DFT results

formula	space group	method	atomic volume [Å³/atom]
Sm2MoMn3Ge4	Pm	DFT (r2SCAN)	19.3
CuPd2F6	P21/c	DFT (r2SCAN)	13.1